Computed values

Crystal, Space group, System, Theory, Remark, Result
cubic diamond (carbon), -, "Al-O pair (AlC–OC), charge 0, spin 1/2, about Cs symmetry, nucleus: Al with 1 O at 1.71 Å and 3 C at 1.77 to 1.80 Å, part of the defect, 2.66 Å from the atom with the most spin", HSE06, the isotropic part lacks core polarization, principal ²⁷Al hyperfine value (smallest in size) -0.96 MHz; principal ²⁷Al hyperfine value (middle in size) -4.39 MHz; principal ²⁷Al hyperfine value (largest in size) -5.10 MHz
O diffusion along the Σ13 (431)[-111] symmetric tilt grain boundary in fcc Cu, -, -, PBEsol, the same calculation in r2SCAN missed its lab check, migration barrier of the interstitial O (along [-111]) 0.49 eV; migration barrier of the interstitial O (along [2-57]) 0.93 eV
(101) surface of α-cristobalite SiO2 with 4.9 Q³ silanols/nm², -, "band of the bend of SiH bonded to two N and O (the higher in wavenumber of 2 such; one mode per cell) at the reacting site after the step Hf-O-H* + SiH(NMe2)3 → Hf-O-SiH(NMe2)2* + HNMe2 (earlier: HfCl4 binds at O-H and loses Cl as HCl, then H2O replaces the grafted group's Cl with OH, releasing HCl (three times)), lateral cell size 1.6 nm²", rev-vdW-DF2, such values missed their lab check in r2SCAN+rVV10; the product may have lower forms, harmonic wavenumber 842 cm-1
"indium gallium oxide (amorphous, 3 In per 1 Ga)", -, "O atom (bonded to 2 In and 1 Ga; 3.38 Å from the defect) at interstitial H (charge -1; as H on metal; nearest metals Ga at 1.6 Å, In at 2.4 Å, In at 3.1 Å, In at 3.3 Å and Ga at 3.6 Å)", r2SCAN, "not checked against measurements; a learned potential made the glass; usually not the lowest form at this charge; includes a lasting rearrangement of the glass; without the cell's charged background, about 0.2 eV higher per unit of positive charge; with the core hole its sign may differ", initial-state O 1s binding-energy shift (relative to its element's mean in the defect-free film) -0.40 eV; initial-state O 1s binding-energy shift (relative to the same atom without the defect) -0.10 eV
"Mg-segregated Ru(0001)/TaN(0001) coincidence interface, with TaN in the WC prototype and Ta-terminated", -, "solute at the most compressed of the Ru sites, 1.01 nm² of interface per solute, matching 16:13 surface unit cells, rotated 13.9°, TaN at 2.2% and 2.2% strain", r2SCAN, "not checked against measurements; an idealized interface, with no sites tried inside the TaN", segregation energy from a substitutional site in bulk Ru (negative if bound) -0.07 eV
interface-adjacent H interstitial in the Al2SiO5/GaN(0001) heterostructure, -, "0.3 Å into the GaN from interface 2, the N face, (000-1), of GaN against Al2SiO5, bonded to 1 N at charge +1, bonded to 1 Si at charge -1, Fermi level at the VBM of GaN, against H2 molecules", r2SCAN, "one site in one model; the H stays a proton, with its electrons on the stack's own atoms; not checked against measurements", formation energy (charge 0) 1.73 eV
"bare, unpassivated NiSi(010) (space group No. 62, Pnma setting, b shortest)", -, "I atom (in HfI2; bonded to Hf, and to Ni of the surface; one of 2 alike) of reacted HfI4 (split into HfI2 (on Ni and Si), I (on Ni) and I (on Si)), surface coverage 0.89 nm⁻²", RPBE ΔSCF on r²SCAN+rVV10 geometries, "its lab check passed, but had no case like this; the thin slab distorts; the surface is metastable, as it has a lower form; other products may be lower", "core-level I 3d5/2 binding energy (from the Fermi level, calibrated to one measured line) 619.39 eV"
θ-aluminum oxide, C2/m, "F-vacancy pair (FO–VO), charge 0, spin 1/2, on the O site with 3 Al at a mean 1.83 Å and the O site with 3 Al at a mean 1.79 Å, about C1 symmetry, nucleus: Al with 3 O at 1.78 to 1.84 Å and 1 Al at 2.46 Å, 2.46 Å from the atom with the most spin", DD-PBE0 on HSE06 geometries, the isotropic part lacks core polarization, isotropic ²⁷Al hyperfine coupling a 277 MHz; axial ²⁷Al hyperfine coupling b (A∥ = a + 2b) 19.9 MHz
cubic boron nitride, -, "C-O pair (CN–ON), charge +1, spin 1/2, about C1 symmetry, nucleus: N with 4 B at 1.56 to 1.59 Å, 2.5 Å from the atom with the most spin", HSE06, -, principal ¹⁴N hyperfine value (smallest in size) 3.59 MHz; principal ¹⁴N hyperfine value (middle in size) 3.61 MHz; principal ¹⁴N hyperfine value (largest in size) 15.6 MHz; core-polarization part of the isotropic ¹⁴N hyperfine coupling -3.82 MHz
O vacancy holding one H in amorphous Sn-Zn oxide (Sn:Zn = 2:1), -, "Zn–H–Zn bridge in charge state -1, bonds of 1.62 and 1.68 Å, min. H···O separation 2.53 Å", r2SCAN, a learned potential made the glass; this method's wavenumbers just missed their lab check, highest harmonic wavenumber of H 1756 cm-1; Bader charge of H -0.43 e
monoclinic hafnia, P21/c, "Ca-W pair (CaHf–WHf), charge -2, spin 1, about C1 symmetry, nucleus: Hf with 7 O at 2.05 to 2.23 Å, 3.41 Å from the atom with the most spin", HSE06, hardly checked against measurements for such a metal; the isotropic part lacks core polarization, isotropic ¹⁷⁷Hf hyperfine coupling a 4.79 MHz; axial ¹⁷⁷Hf hyperfine coupling b (A∥ = a + 2b) 0.16 MHz
OSG (SiCOH) with one methyl group per three Si atoms (modeled as Si30C10O55H30), -, "reaction Si-O + CH3OH → Si-OCH3 + H-O of one molecule with one Si-O bond, at one 1.63 Å bond picked for a low product, with the attacked Si bonded to 3 O and 1 C, and the leaving O to 2 Si at an angle of 151° to the bond, in the product", r²SCAN+rVV10, the glass is a bond-switching model, Bader charge of the attacked Si 3.15 e; Bader charge of the leaving O -1.49 e; Bader charge of the molecule's O -1.39 e; Bader charge of the transferred H 0.67 e